Compound & Symmetry & System & Functional & Remark & Result \\
\hline
orthorhombic As1 Ga2 In2 N3 & Pmm2 & biaxial ε$_∥$ = +1.2%, (010) plane & r2SCAN & - & longest distance from N to its first shell of neighbours 2.191 Å; strain normal to the (010) plane -0.847 % \\
tetragonal Au1 Ir1 Sc4 & P4/mmm & - & r2SCAN & doubtful & volume 20.9 Å³ per atom \\